crystal & symmetry & system & method & γ$_{surf}$ [J m⁻²] \\
\hline
Gd$_{2}$Te$_{5}$ & Cmcm, #63 & (010) facet & r2SCAN & 0.05 \\
ordered Bi$_{2}$Se$_{1.5}$S$_{1.5}$ & Pmc2$_{1}$, #26 & (001) facet & r²SCAN+rVV10 & 0.29 \\